Computed values

amorphous mixed oxide of indium, gallium and zinc in the atomic proportions 1:1:4, Zn atom (bonded to 4 O; 3.47 Å from the defect) (the lower in shift of 2 such) at an O vacancy (charge 0; the missing O was bonded to 2 Ga and 2 Zn; nearest metals Ga at 1.5 Å, Ga at 1.6 Å, Zn at 2.5 Å, Zn at 2.8 Å and Zn at 3.3 Å) / DFT (r2SCAN) (remark: not checked against measurements; a learned potential made the glass; includes a lasting rearrangement of the glass; with the core hole its sign may differ) / initial-state contribution to the Zn 1s binding energy shift from the average over Zn atoms in the defect-free film: -0.19 eV / Zn 1s binding energy shift in the initial-state approximation, relative to the same atom without the defect: -0.09 eV
amorphous ternary oxide containing indium and zinc in a mole ratio of 1 to 5, Zn atom (neighbours O at 1.93, 1.96 and 2.01 Å; H at 1.75 Å; nearest metal Zn at 2.85 Å; 1.75 Å from the defect) at an O vacancy holding one H (charge +1; as H on metal; the missing O was bonded to 2 In and 2 Zn; nearest metals Zn at 2.0 Å, Zn at 2.0 Å, In at 2.2 Å, In at 2.9 Å and Zn at 3.2 Å) / DFT (r2SCAN) (remark: not checked against measurements; a learned potential made the glass; without the cell's charged background, about 0.2 eV higher per unit of positive charge; with the core hole its sign may differ) / initial-state contribution to the Zn 1s binding energy shift from the average over Zn atoms in the defect-free film: 0.56 eV / Zn 1s binding energy shift in the initial-state approximation, relative to the same atom without the defect: 0.72 eV
amorphous mixed oxide of indium, gallium and zinc in the atomic proportions 2:1:3, Zn atom (bonded to 5 O; 3.90 Å from the defect) at an O vacancy holding two H (charge 0; as two H on metals; the missing O was bonded to 3 In and 1 Zn; nearest metals In at 2.0 Å, Zn at 2.3 Å, In at 2.5 Å, In at 2.5 Å and Zn at 2.6 Å) / DFT (r2SCAN) (remark: not checked against measurements; a learned potential made the glass; with the core hole its sign may differ) / initial-state contribution to the Zn 1s binding energy shift from the average over Zn atoms in the defect-free film: -0.71 eV / Zn 1s binding energy shift in the initial-state approximation, relative to the same atom without the defect: -0.14 eV
amorphous mixed oxide of indium, gallium and zinc in the atomic proportions 5:1:6, Zn atom (bonded to 3 O and 1 H; to 4 O without the defect; 1.74 Å from the defect) at an O vacancy holding one H (charge +1; as H on metal; the missing O was bonded to 1 In and 2 Zn; nearest metals Zn at 1.9 Å, Zn at 2.0 Å, In at 2.3 Å, Zn at 2.8 Å and Zn at 3.1 Å) / DFT (r2SCAN) (remark: not checked against measurements; a learned potential made the glass; includes a lasting rearrangement of the glass; without the cell's charged background, about 0.2 eV higher per unit of positive charge; with the core hole its sign may differ) / initial-state contribution to the Zn 1s binding energy shift from the average over Zn atoms in the defect-free film: 0.76 eV / Zn 1s binding energy shift in the initial-state approximation, relative to the same atom without the defect: 0.67 eV
amorphous ternary oxide containing indium and zinc in a mole ratio of 1 to 2, Zn atom (bonded to 4 O; 2.77 Å from the defect) at interstitial H (charge -1; as a hydroxyl; nearest metals Zn at 2.5 Å, Zn at 2.6 Å, Zn at 2.7 Å, Zn at 2.8 Å and Zn at 2.9 Å) / DFT (r2SCAN) (remark: not checked against measurements; a learned potential made the glass; it may ionize in a larger cell; metals trap two of the electrons, and in HSE06 such forms are almost never as stable as charge +1; includes a lasting rearrangement of the glass; without the cell's charged background, about 0.2 eV higher per unit of positive charge; with the core hole its sign may differ) / initial-state contribution to the Zn 1s binding energy shift from the average over Zn atoms in the defect-free film: -0.19 eV / Zn 1s binding energy shift in the initial-state approximation, relative to the same atom without the defect: -0.46 eV
amorphous mixed oxide of indium, gallium and zinc in the atomic proportions 1:1:2, Zn atom (bonded to 4 O; 2.96 Å from the defect) at an O vacancy with one H 4.3 Å away (charge -1; as H on metal; the missing O was bonded to 2 In and 2 Zn; the metals nearest to the vacant site are In at 1.7 Å, Zn at 1.9 Å, Zn at 2.0 Å, Zn at 2.6 Å and Zn at 3.3 Å) / DFT (r2SCAN) (remark: not checked against measurements; a learned potential made the glass; it may ionize in a larger cell; metals trap two of the electrons, and in HSE06 such forms are almost never as stable as charge +1; includes a lasting rearrangement of the glass; without the cell's charged background, about 0.2 eV higher per unit of positive charge; with the core hole its sign may differ) / initial-state contribution to the Zn 1s binding energy shift from the average over Zn atoms in the defect-free film: -0.20 eV / Zn 1s binding energy shift in the initial-state approximation, relative to the same atom without the defect: 0.40 eV
amorphous In-Ga-Zn oxide (In:Ga:Zn = 2:3:1), Zn atom (bonded to 5 O; 3.76 Å from the defect) at an O vacancy (charge +2; the missing O was bonded to 2 In, 1 Ga and 1 Zn; nearest metals In at 2.3 Å, In at 2.6 Å, Zn at 2.7 Å, Ga at 2.7 Å and In at 3.4 Å) / DFT (r2SCAN) (remark: not checked against measurements; a learned potential made the glass; without the cell's charged background, about 0.2 eV higher per unit of positive charge; with the core hole its sign may differ) / initial-state contribution to the Zn 1s binding energy shift from the average over Zn atoms in the defect-free film: 0.29 eV / Zn 1s binding energy shift in the initial-state approximation, relative to the same atom without the defect: 0.22 eV
amorphous Ga-Zn oxide (Ga:Zn = 1:1), Zn atom (bonded to 4 O; 3.23 Å from the defect) at an O vacancy with one H 4.0 Å away (charge -1; as H on metal; the missing O was bonded to 2 Ga and 2 Zn; the metals nearest to the vacant site are Ga at 1.3 Å, Zn at 1.8 Å, Zn at 2.1 Å, Zn at 3.2 Å and Zn at 3.4 Å) / DFT (r2SCAN) (remark: not checked against measurements; a learned potential made the glass; metals trap two of the electrons; without the cell's charged background, about 0.2 eV higher per unit of positive charge; with the core hole its sign may differ) / initial-state contribution to the Zn 1s binding energy shift from the average over Zn atoms in the defect-free film: 0.15 eV / Zn 1s binding energy shift in the initial-state approximation, relative to the same atom without the defect: 0.17 eV
amorphous ternary oxide containing gallium and zinc in a mole ratio of 1 to 2, Zn atom (bonded to 4 O; to 3 O without the defect; 2.68 Å from the defect) at interstitial H (charge -1; as a hydroxyl; nearest metals Ga at 2.4 Å, Zn at 2.5 Å, Zn at 2.5 Å, Zn at 2.7 Å and Zn at 2.7 Å) / DFT (r2SCAN) (remark: not checked against measurements; a learned potential made the glass; metals trap two of the electrons, and in HSE06 such forms are almost never as stable as charge +1; includes a lasting rearrangement of the glass; without the cell's charged background, about 0.2 eV higher per unit of positive charge; with the core hole its sign may differ) / initial-state contribution to the Zn 1s binding energy shift from the average over Zn atoms in the defect-free film: 0.48 eV / Zn 1s binding energy shift in the initial-state approximation, relative to the same atom without the defect: 0.01 eV
amorphous In-Zn oxide (In:Zn = 1:3), Zn atom (bonded to 4 O; 3.82 Å from the defect) at interstitial H (charge +1; as a hydroxyl; nearest metals Zn at 2.3 Å, Zn at 2.5 Å, In at 2.6 Å, In at 2.9 Å and Zn at 2.9 Å) / DFT (r2SCAN) (remark: not checked against measurements; a learned potential made the glass; includes a lasting rearrangement of the glass; without the cell's charged background, about 0.2 eV higher per unit of positive charge; with the core hole its sign may differ) / initial-state contribution to the Zn 1s binding energy shift from the average over Zn atoms in the defect-free film: -0.06 eV / Zn 1s binding energy shift in the initial-state approximation, relative to the same atom without the defect: 0.25 eV
amorphous InGaZnO4 generated with a cooling rate of 270 K/ps, Zn atom (bonded to 4 O; 2.76 Å from the defect) at interstitial H (charge -1; as a hydroxyl; nearest metals In at 2.4 Å, In at 2.6 Å, Zn at 2.6 Å, Zn at 2.8 Å and Ga at 2.9 Å) / DFT (r2SCAN) (remark: not checked against measurements; a learned potential made the glass; it may ionize in a larger cell; metals trap two of the electrons, and in HSE06 such forms are almost never as stable as charge +1; includes a lasting rearrangement of the glass; without the cell's charged background, about 0.2 eV higher per unit of positive charge; with the core hole its sign may differ) / initial-state contribution to the Zn 1s binding energy shift from the average over Zn atoms in the defect-free film: -0.18 eV / Zn 1s binding energy shift in the initial-state approximation, relative to the same atom without the defect: 0.04 eV
amorphous mixed oxide of indium, gallium and zinc in the atomic proportions 1:2:1, Zn atom (bonded to 4 O; to 5 O without the defect; 3.49 Å from the defect) at an O vacancy (charge 0; the missing O was bonded to 1 In, 1 Ga and 1 Zn; nearest metals In at 1.3 Å, Ga at 1.7 Å, Zn at 3.2 Å, In at 3.4 Å and Zn at 3.5 Å) / DFT (r2SCAN) (remark: not checked against measurements; a learned potential made the glass; includes a lasting rearrangement of the glass; with the core hole its sign may differ) / initial-state contribution to the Zn 1s binding energy shift from the average over Zn atoms in the defect-free film: 0.17 eV / Zn 1s binding energy shift in the initial-state approximation, relative to the same atom without the defect: 0.21 eV
amorphous ternary oxide containing indium and zinc in a mole ratio of 1 to 1, Zn atom (bonded to 4 O; 3.32 Å from the defect) at an O vacancy holding one H (charge +1; as H on metal; the missing O was bonded to 3 In and 1 Zn; nearest metals Zn at 1.8 Å, In at 2.2 Å, In at 2.3 Å, In at 2.8 Å and In at 2.9 Å) / DFT (r2SCAN) (remark: not checked against measurements; a learned potential made the glass; without the cell's charged background, about 0.2 eV higher per unit of positive charge; with the core hole its sign may differ) / initial-state contribution to the Zn 1s binding energy shift from the average over Zn atoms in the defect-free film: 0.28 eV / Zn 1s binding energy shift in the initial-state approximation, relative to the same atom without the defect: 0.07 eV
amorphous mixed oxide of indium, gallium and zinc in the atomic proportions 3:1:1, Zn atom (bonded to 4 O; 3.46 Å from the defect) at an O vacancy holding one H (charge -1; as H on metal; the missing O was bonded to 2 In and 1 Ga; nearest metals In at 2.0 Å, Ga at 2.2 Å, In at 2.3 Å, In at 3.4 Å and Ga at 3.6 Å) / DFT (r2SCAN) (remark: not checked against measurements; a learned potential made the glass; metals trap two of the electrons, and in HSE06 such forms are almost never as stable as charge +1; without the cell's charged background, about 0.2 eV higher per unit of positive charge; with the core hole its sign may differ) / initial-state contribution to the Zn 1s binding energy shift from the average over Zn atoms in the defect-free film: 0.36 eV / Zn 1s binding energy shift in the initial-state approximation, relative to the same atom without the defect: 0.04 eV
amorphous ternary oxide containing gallium and zinc in a mole ratio of 1 to 5, Zn atom (bonded to 4 O; 2.76 Å from the defect) at an O vacancy holding one H (charge -1; as H on metal; the missing O was bonded to 1 Ga and 3 Zn; nearest metals Ga at 1.7 Å, Zn at 1.8 Å, Zn at 2.3 Å, Zn at 2.6 Å and Zn at 3.1 Å) / DFT (r2SCAN) (remark: not checked against measurements; a learned potential made the glass; it may ionize in a larger cell; metals trap two of the electrons, and in HSE06 such forms are almost never as stable as charge +1; without the cell's charged background, about 0.2 eV higher per unit of positive charge; with the core hole its sign may differ) / initial-state contribution to the Zn 1s binding energy shift from the average over Zn atoms in the defect-free film: -0.12 eV / Zn 1s binding energy shift in the initial-state approximation, relative to the same atom without the defect: 0.04 eV
amorphous ternary oxide containing gallium and zinc in a mole ratio of 2 to 1, Zn atom (bonded to 5 O; 2.70 Å from the defect) at interstitial H (charge -1; as a hydroxyl; nearest metals Ga at 2.3 Å, Zn at 2.4 Å, Ga at 2.5 Å, Ga at 2.5 Å and Zn at 2.7 Å) / DFT (r2SCAN) (remark: not checked against measurements; a learned potential made the glass; metals trap two of the electrons; includes a lasting rearrangement of the glass; without the cell's charged background, about 0.2 eV higher per unit of positive charge; with the core hole its sign may differ) / initial-state contribution to the Zn 1s binding energy shift from the average over Zn atoms in the defect-free film: 0.11 eV / Zn 1s binding energy shift in the initial-state approximation, relative to the same atom without the defect: 0.78 eV
amorphous mixed oxide of indium, gallium and zinc in the atomic proportions 1:3:6, Zn atom (bonded to 4 O; to 5 O without the defect; 2.22 Å from the defect) at interstitial H (charge +1; as a hydroxyl; nearest metals Zn at 2.2 Å, Zn at 2.4 Å, Ga at 2.4 Å, In at 2.7 Å and Zn at 2.8 Å) / DFT (r2SCAN) (remark: not checked against measurements; a learned potential made the glass; without the cell's charged background, about 0.2 eV higher per unit of positive charge; with the core hole its sign may differ) / initial-state contribution to the Zn 1s binding energy shift from the average over Zn atoms in the defect-free film: 0.01 eV / Zn 1s binding energy shift in the initial-state approximation, relative to the same atom without the defect: 0.17 eV
amorphous mixed oxide of indium, gallium and zinc in the atomic proportions 1:4:1, Zn atom (bonded to 5 O; to 4 O without the defect; 2.83 Å from the defect) at interstitial H (charge +1; as a hydroxyl; nearest metals Ga at 2.4 Å, Ga at 2.6 Å, In at 2.6 Å, Zn at 2.8 Å and In at 3.3 Å) / DFT (r2SCAN) (remark: not checked against measurements; a learned potential made the glass; includes a lasting rearrangement of the glass; without the cell's charged background, about 0.2 eV higher per unit of positive charge; with the core hole its sign may differ) / initial-state contribution to the Zn 1s binding energy shift from the average over Zn atoms in the defect-free film: -0.28 eV / Zn 1s binding energy shift in the initial-state approximation, relative to the same atom without the defect: 0.23 eV
amorphous mixed oxide of indium, gallium and zinc in the atomic proportions 5:1:3, Zn atom (bonded to 4 O; 3.39 Å from the defect) at an O vacancy holding one H (charge -1; as H on metal; the missing O was bonded to 1 In, 1 Ga and 1 Zn; nearest metals Zn at 1.5 Å, In at 2.1 Å, Ga at 2.5 Å, Zn at 3.3 Å and Zn at 3.4 Å) / DFT (r2SCAN) (remark: not checked against measurements; a learned potential made the glass; it may ionize in a larger cell; metals trap two of the electrons, and in HSE06 such forms are almost never as stable as charge +1; without the cell's charged background, about 0.2 eV higher per unit of positive charge; with the core hole its sign may differ) / initial-state contribution to the Zn 1s binding energy shift from the average over Zn atoms in the defect-free film: 0.28 eV / Zn 1s binding energy shift in the initial-state approximation, relative to the same atom without the defect: -0.10 eV
amorphous mixed oxide of indium, gallium and zinc in the atomic proportions 4:2:3, Zn atom (neighbours O at 1.93, 2.03, 2.31 and 2.31 Å; H at 1.61 Å; nearest metal In at 3.16 Å; 1.61 Å from the defect) at an O vacancy with one H 3.5 Å away (charge -1; as H on metal; the missing O was bonded to 3 In and 1 Zn; the metals nearest to the vacant site are In at 1.9 Å, In at 2.2 Å, In at 2.2 Å, In at 2.4 Å and Zn at 2.9 Å) / DFT (r2SCAN) (remark: not checked against measurements; a learned potential made the glass; it may ionize in a larger cell; metals trap two of the electrons, and in HSE06 such forms are almost never as stable as charge +1; without the cell's charged background, about 0.2 eV higher per unit of positive charge; with the core hole its sign may differ) / initial-state contribution to the Zn 1s binding energy shift from the average over Zn atoms in the defect-free film: 0.05 eV / Zn 1s binding energy shift in the initial-state approximation, relative to the same atom without the defect: 0.16 eV
amorphous ternary oxide containing indium and zinc in a mole ratio of 5 to 1, Zn atom (bonded to 4 O; 3.06 Å from the defect) at an O vacancy holding one H (charge +1; as H on metal; the missing O was bonded to 3 In; nearest metals In at 2.1 Å, In at 2.3 Å, In at 2.4 Å, Zn at 3.1 Å and In at 3.8 Å) / DFT (r2SCAN) (remark: not checked against measurements; a learned potential made the glass; without the cell's charged background, about 0.2 eV higher per unit of positive charge; with the core hole its sign may differ) / initial-state contribution to the Zn 1s binding energy shift from the average over Zn atoms in the defect-free film: 0.18 eV / Zn 1s binding energy shift in the initial-state approximation, relative to the same atom without the defect: 0.07 eV
amorphous ternary oxide containing indium and zinc in a mole ratio of 2 to 1, Zn atom (bonded to 4 O; 2.52 Å from the defect) at interstitial H (charge -1; as H on metal; nearest metals In at 1.9 Å, In at 2.0 Å, Zn at 2.5 Å, Zn at 2.8 Å and In at 3.0 Å) / DFT (r2SCAN) (remark: not checked against measurements; a learned potential made the glass; usually not the lowest form at this charge; without the cell's charged background, about 0.2 eV higher per unit of positive charge; with the core hole its sign may differ) / initial-state contribution to the Zn 1s binding energy shift from the average over Zn atoms in the defect-free film: -0.22 eV / Zn 1s binding energy shift in the initial-state approximation, relative to the same atom without the defect: -0.30 eV
amorphous mixed oxide of indium, gallium and zinc in the atomic proportions 1:3:2, Zn atom (neighbours O at 1.97, 2.02 and 2.12 Å; H at 1.61 Å; nearest metal Ga at 2.86 Å; 1.61 Å from the defect) at an O vacancy holding two H (charge 0; as two H on metals; the missing O was bonded to 1 Ga and 3 Zn; nearest metals Zn at 1.7 Å, Zn at 2.0 Å, Ga at 2.3 Å, Zn at 2.9 Å and Ga at 3.2 Å) / DFT (r2SCAN) (remark: not checked against measurements; a learned potential made the glass; with the core hole its sign may differ) / initial-state contribution to the Zn 1s binding energy shift from the average over Zn atoms in the defect-free film: 1.09 eV / Zn 1s binding energy shift in the initial-state approximation, relative to the same atom without the defect: 0.43 eV
amorphous mixed oxide of indium, gallium and zinc in the atomic proportions 2:1:2, Zn atom (bonded to 3 O and 2 H; to 4 O without the defect; 1.66 Å from the defect) at an O vacancy holding two H (charge 0; as two H on metals; the missing O was bonded to 2 In and 1 Zn; nearest metals Zn at 2.0 Å, In at 2.1 Å, Zn at 2.9 Å, In at 3.1 Å and Zn at 3.4 Å) / DFT (r2SCAN) (remark: not checked against measurements; a learned potential made the glass; includes a lasting rearrangement of the glass; with the core hole its sign may differ) / initial-state contribution to the Zn 1s binding energy shift from the average over Zn atoms in the defect-free film: 0.80 eV / Zn 1s binding energy shift in the initial-state approximation, relative to the same atom without the defect: 0.53 eV